Calculated properties

Q: What does r²SCAN+rVV10 give for wurtzite GaN with 33.3% Sc on the cation sublattice ((0001) film under 0% biaxial strain, one quasirandom Ga32Sc16N48 supercell, lowest of the unconstrained polarization-reversal paths found, 48 f.u. reversed) (remark: not checked against measurements)?
A: The transition-state energy for polarization switching, relative to the initial polar state is 87.6 meV per formula unit.

Q: What does HSE06 on r²SCAN+rVV10 geometries give for the polar Pca2₁ phase of HfO2 with 3.12 cat.% Pb and compensating vacancies on 1.56% of O sites (zero stress, single Hf31PbO63 SQS, lowest-energy unconstrained switching path found, 32 f.u. reversed) (remark: not checked against measurements)?
A: The transition-state energy for polarization switching, relative to the initial polar state is 67.0 meV per formula unit.

Q: What does LDA give for the polar Pca2₁ phase of Hf0.5Zr0.5O2 with 6.25 cat.% Sc and compensating vacancies on 1.56% of O sites ((001) film under 0% biaxial strain, one quasirandom Hf15Zr15Sc2O63 supercell, lowest of the unconstrained polarization-reversal paths found, 32 f.u. reversed) (remark: not checked against measurements; the path passes a structure below both polar states)?
A: The transition-state energy for polarization switching, relative to the initial polar state is 32.6 meV per formula unit.

Task: estimate the LDA result for the polar Pca2₁ phase of HfO2 with 6.25 cat.% Lu and compensating vacancies on 1.56% of O sites (zero stress, single Hf30Lu2O63 SQS, lowest-energy unconstrained switching path found, 32 f.u. reversed) (remark: not checked against measurements).
Answer: transition-state energy for polarization switching, relative to the initial polar state 52.0 meV per formula unit

Task: estimate the LDA result for polar orthorhombic (Pca21) ZrO2 with La on 6.25% of the cation sites, Si on 3.12% of the cation sites and compensating vacancies on 1.56% of the O sites (stress-free, one quasi-random Zr29La2SiO63 cell, uniform polarization reversal through the tetragonal structure) (remark: not checked against measurements; probably an upper bound).
Answer: transition-state energy for polarization switching, relative to the initial polar state 25.4 meV per formula unit

Task: estimate the GGA-PBEsol result for the polar Pca2₁ phase of ZrO2 with 3.12 cat.% Mg and compensating vacancies on 1.56% of O sites ((001) thin film, in-plane biaxial strain +2%, one Zr31MgO63 quasirandom supercell, homogeneous ferroelectric switching along the polar/spacer layer-exchange path) (remark: not checked against measurements).
Answer: transition-state energy for polarization switching, relative to the initial polar state 16.7 meV per formula unit, end-point energy difference of the switching path (final minus initial) at fixed dopant arrangement 12.8 meV per formula unit and Ps = ΔP/2 along the c axis 42.6 μC cm⁻²

Q: What does GGA-PBEsol give for the polar Pca2₁ phase of Hf0.5Zr0.5O2 with 3.12 cat.% Mg and compensating vacancies on 1.56% of O sites ((111) thin film, in-plane biaxial strain +2%, one Zr16Hf15MgO63 quasirandom supercell, homogeneous ferroelectric switching along the Pbcm path in which O²⁻ penetrates the cation planes) (remark: not checked against measurements)?
A: The transition-state energy for polarization switching, relative to the initial polar state is 153.7 meV per formula unit, the end-point energy difference of the switching path (final minus initial) at fixed dopant arrangement is -1.9 meV per formula unit and the Ps = ΔP/2 along the c axis is 69.5 μC cm⁻².

Task: estimate the r²SCAN+rVV10 result for polar orthorhombic (Pca21) Hf0.5Zr0.5O2 with Ce on 6.25% of the cation sites (stress-free, one quasi-random Hf15Zr15Ce2O64 cell, uniform polarization reversal through the tetragonal structure) (remark: not checked against measurements).
Answer: transition-state energy for polarization switching, relative to the initial polar state 51.2 meV per formula unit, end-point energy difference of the switching path (final minus initial) at fixed dopant arrangement 3.0 meV per formula unit and Ps = ΔP/2 along the c axis 51.6 μC cm⁻²

Task: estimate the r²SCAN+rVV10 result for wurtzite GaN with 4.17% Lu on the cation sublattice (stress-free, one Ga46Lu2N48 SQS, homogeneous ferroelectric reversal along the path through the layered-hexagonal nonpolar reference) (remark: not checked against measurements).
Answer: transition-state energy for polarization switching, relative to the initial polar state 454.3 meV per formula unit, end-point energy difference of the switching path (final minus initial) at fixed dopant arrangement 0.0 meV per formula unit and Ps = ΔP/2 along the c axis 131.8 μC cm⁻²

Task: estimate the r²SCAN result for wurtzite GaN with 8.33% In on the cation sublattice (stress-free, one Ga44In4N48 SQS, homogeneous ferroelectric reversal along the path through the layered-hexagonal nonpolar reference) (remark: not checked against measurements).
Answer: transition-state energy for polarization switching, relative to the initial polar state 477.8 meV per formula unit, end-point energy difference of the switching path (final minus initial) at fixed dopant arrangement 0.0 meV per formula unit and Ps = ΔP/2 along the c axis 130.7 μC cm⁻²

Task: estimate the r²SCAN+rVV10 result for the polar Pca2₁ phase of Hf0.5Zr0.5O2 with 6.25 cat.% Ge ((001) thin film, in-plane biaxial strain -2%, one Hf15Zr15Ge2O64 quasirandom supercell, homogeneous ferroelectric switching along the polar/spacer layer-exchange path) (remark: not checked against measurements).
Answer: transition-state energy for polarization switching, relative to the initial polar state 41.1 meV per formula unit, end-point energy difference of the switching path (final minus initial) at fixed dopant arrangement 0.6 meV per formula unit and Ps = ΔP/2 along the c axis 52.1 μC cm⁻²

Q: What does HSE06 on r²SCAN+rVV10 geometries give for the polar Pca2₁ phase of ZrO2 with 6.25 cat.% Ti (stress-free, one Zr30Ti2O64 SQS, homogeneous ferroelectric reversal along the tetragonal-mediated path) (remark: not checked against measurements)?
A: The transition-state energy for polarization switching, relative to the initial polar state is 35.2 meV per formula unit.

Task: estimate the HSE06 on r²SCAN+rVV10 geometries result for HfO2 in the polar orthorhombic Pca2_1 structure with Zr replacing 75% of the cations, the dopants filling adjacent (001) cation planes of the polar phase in turn (uniform P → −P switching, O through the cation planes via Pbcm, unstressed Zr24Hf8O64 cell) (remark: not checked against measurements).
Answer: transition-state energy for polarization switching, relative to the initial polar state 173.0 meV per formula unit

Task: estimate the HSE06 on r²SCAN+rVV10 geometries result for the polar Pca2₁ phase of HfO2 with 9.38 cat.% Ni and compensating vacancies on 4.69% of O sites (zero stress, single Hf29Ni3O61 SQS, lowest-energy unconstrained switching path found, 32 f.u. reversed) (remark: not checked against measurements; its saddle is one of uniform reversal).
Answer: transition-state energy for polarization switching, relative to the initial polar state 29.5 meV per formula unit

Q: What does r²SCAN+rVV10 give for polar orthorhombic (Pca21) Hf0.5Zr0.5O2 ((111) film at +1% biaxial strain, one quasi-random Hf16Zr16O64 cell, uniform polarization reversal with oxygen crossing the cation planes, through Pbcm) (remark: not checked against measurements)?
A: The transition-state energy for polarization switching, relative to the initial polar state is 158.7 meV per formula unit, the Ps = ΔP/2 along the c axis is 68.7 μC cm⁻² and the OOP spontaneous polarization is 39.6 μC cm⁻².

Q: What does r²SCAN give for the polar Pca2₁ phase of ZrO2 with 25 cat.% Ce (stress-free, one Zr24Ce8O64 SQS, homogeneous ferroelectric reversal along the tetragonal-mediated path) (remark: not checked against measurements; the polar phase is strongly distorted)?
A: The transition-state energy for polarization switching, relative to the initial polar state is 4.3 meV per formula unit, the end-point energy difference of the switching path (final minus initial) at fixed dopant arrangement is -3.7 meV per formula unit and the Ps = ΔP/2 along the c axis is 35.1 μC cm⁻².

Task: estimate the r²SCAN+rVV10 result for Pca2₁ Hf0.5Zr0.5O2 with Gd on 12.5% and Nb on 12.5% of the cation sites (stress-free, one Hf12Zr12Gd4Nb4O64 SQS, homogeneous ferroelectric reversal, oxygen shifting across the cation planes via the Pbcm phase) (remark: not checked against measurements).
Answer: transition-state energy for polarization switching, relative to the initial polar state 119.0 meV per formula unit, end-point energy difference of the switching path (final minus initial) at fixed dopant arrangement 0.8 meV per formula unit and Ps = ΔP/2 along the c axis 66.7 μC cm⁻²

Q: What does GGA-PBEsol give for polar orthorhombic (Pca21) ZrO2 with Gd on 6.25% of the cation sites and compensating vacancies on 1.56% of the O sites ((001) film at +2% biaxial strain, one quasi-random Zr30Gd2O63 cell, uniform polarization reversal with the polar and spacer layers swapping roles) (remark: not checked against measurements)?
A: The transition-state energy for polarization switching, relative to the initial polar state is 13.2 meV per formula unit, the end-point energy difference of the switching path (final minus initial) at fixed dopant arrangement is -1.4 meV per formula unit and the Ps = ΔP/2 along the c axis is 41.6 μC cm⁻².

Task: estimate the LDA result for wurtzite AlN with 16.7% Gd on the cation sublattice (zero stress, single Al40Gd8N48 SQS, lowest-energy unconstrained switching path found, 48 f.u. reversed) (remark: not checked against measurements).
Answer: transition-state energy for polarization switching, relative to the initial polar state 64.6 meV per formula unit

Task: estimate the GGA-PBEsol result for wurtzite Al0.75Sc0.25N with O on 12.5% of the anion sites and compensating vacancies on 4.17% of the cation sites (stress-free, one quasi-random Al34Sc12N42O6 cell, uniform polarization reversal through the layered hexagonal structure) (remark: not checked against measurements).
Answer: transition-state energy for polarization switching, relative to the initial polar state 89.9 meV per formula unit and end-point energy difference of the switching path (final minus initial) at fixed dopant arrangement 21.6 meV per formula unit

Task: estimate the HSE06 on r²SCAN+rVV10 geometries result for the polar Pca2₁ phase of HfO2 with 3.12 cat.% Mn and compensating vacancies on 1.56% of O sites (σ = 0, one Hf31MnO63 SQS supercell, coherent polarization reversal with polar/spacer layer exchange) (remark: not checked against measurements; may be too low, as this method's own top may lie elsewhere; another path to the same state is lower).
Answer: transition-state energy for polarization switching, relative to the initial polar state 58.1 meV per formula unit

Q: What does GGA-PBEsol give for the polar Pca2₁ phase of Hf0.5Zr0.5O2 with 6.25 cat.% La and compensating vacancies on 1.56% of O sites ((001) film under +2% biaxial strain, one quasirandom Hf15Zr15La2O63 supercell, lowest of the unconstrained polarization-reversal paths found, 32 f.u. reversed) (remark: not checked against measurements)?
A: The transition-state energy for polarization switching, relative to the initial polar state is 29.6 meV per formula unit.

Q: What does GGA-PBEsol give for wurtzite Al0.67Sc0.33N with 8.33% B on the cation sublattice ((0001) film under -3% biaxial strain, one quasirandom Al28Sc16B4N48 supercell, lowest of the unconstrained polarization-reversal paths found, 48 f.u. reversed) (remark: not checked against measurements)?
A: The transition-state energy for polarization switching, relative to the initial polar state is 39.9 meV per formula unit.

Task: estimate the r²SCAN result for wurtzite Ga0.75Sc0.25N with Lu on 2.08% of the cation sites (stress-free, one quasi-random Ga35Sc12LuN48 cell, uniform polarization reversal through the layered hexagonal structure) (remark: not checked against measurements).
Answer: transition-state energy for polarization switching, relative to the initial polar state 267.0 meV per formula unit, end-point energy difference of the switching path (final minus initial) at fixed dopant arrangement 3.9 meV per formula unit and Ps = ΔP/2 along the c axis 120.0 μC cm⁻²

Task: estimate the r²SCAN result for AlN (wurtzite), Zn content 8.33% and Si content 8.33% of cation sites ((0001) film under +3% biaxial strain, one quasirandom Al40Zn4Si4N48 supercell, lowest of the unconstrained polarization-reversal paths found, 48 f.u. reversed) (remark: not checked against measurements).
Answer: transition-state energy for polarization switching, relative to the initial polar state 75.7 meV per formula unit

Task: estimate the LDA result for Pca2₁ ZrO2 with La on 6.25% and Nb on 6.25% of the cation sites (stress-free, one Zr28La2Nb2O64 SQS, homogeneous ferroelectric reversal, oxygen shifting across the cation planes via the Pbcm phase) (remark: not checked against measurements).
Answer: transition-state energy for polarization switching, relative to the initial polar state 117.5 meV per formula unit, end-point energy difference of the switching path (final minus initial) at fixed dopant arrangement 1.2 meV per formula unit and Ps = ΔP/2 along the c axis 67.0 μC cm⁻²

Q: What does HSE06 on r²SCAN+rVV10 geometries give for wurtzite AlN with 16.7% Gd on the cation sublattice ((0001) film under +2% biaxial strain, one quasirandom Al40Gd8N48 supercell, lowest of the unconstrained polarization-reversal paths found, 48 f.u. reversed) (remark: not checked against measurements)?
A: The transition-state energy for polarization switching, relative to the initial polar state is 56.6 meV per formula unit.

Task: estimate the GGA-PBEsol result for GaN (wurtzite), Zn content 25% and Si content 25% of cation sites (zero stress, single Ga24Zn12Si12N48 SQS, lowest-energy unconstrained switching path found, 48 f.u. reversed) (remark: not checked against measurements).
Answer: transition-state energy for polarization switching, relative to the initial polar state 104.4 meV per formula unit

Q: What does r²SCAN give for polar orthorhombic (Pca21) Hf0.5Zr0.5O2 with Gd on 12.5% of the cation sites and compensating vacancies on 3.12% of the O sites (stress-free, one quasi-random Hf14Zr14Gd4O62 cell, uniform polarization reversal with oxygen crossing the cation planes, through Pbcm) (remark: not checked against measurements)?
A: The transition-state energy for polarization switching, relative to the initial polar state is 172.0 meV per formula unit, the end-point energy difference of the switching path (final minus initial) at fixed dopant arrangement is 26.4 meV per formula unit and the Ps = ΔP/2 along the c axis is 70.1 μC cm⁻².

Task: estimate the r²SCAN+rVV10 result for the polar Pca2₁ phase of Hf0.5Zr0.5O2 with 12.5 cat.% Er and compensating vacancies on 3.12% of O sites (stress-free, one Hf14Zr14Er4O62 SQS, homogeneous ferroelectric reversal, oxygen shifting across the cation planes via the Pbcm phase) (remark: not checked against measurements).
Answer: transition-state energy for polarization switching, relative to the initial polar state 168.2 meV per formula unit, end-point energy difference of the switching path (final minus initial) at fixed dopant arrangement 21.3 meV per formula unit and Ps = ΔP/2 along the c axis 70.4 μC cm⁻²

Q: What does LDA give for wurtzite-structure ZnO with an overall cation-site Mg fraction of 25% and the dopants filling adjacent cation layers along c in turn (σ = 0, Zn36Mg12O48 cell, lowest unconstrained +P → −P path found for 48 f.u.) (remark: not checked against measurements)?
A: The transition-state energy for polarization switching, relative to the initial polar state is 61.4 meV per formula unit.

Q: What does r²SCAN+rVV10 give for wurtzite AlN carrying Ti on the cation sublattice at 4.17% site occupancy and C on the anion sublattice at 4.17% site occupancy (zero stress, single Al46Ti2C2N46 SQS, lowest-energy unconstrained switching path found, 48 f.u. reversed) (remark: not checked against measurements)?
A: The transition-state energy for polarization switching, relative to the initial polar state is 90.7 meV per formula unit.